Calculations on a neutral La vacancy in LaPtAlSi2 in I4mm (45-atom cell) with r2SCAN-L yield a density of states N(E) averaged over approximately E_F ± 0.4 eV of 0.335 states/eV per atom.
Calculations on the neutral Sc_Ru defect in Pd₄RuSc₅ in No. 123 (40-atom cell) with OFR2 yield a density of states N(E) averaged over approximately E_F ± 0.4 eV of 0.661 states/eV per atom.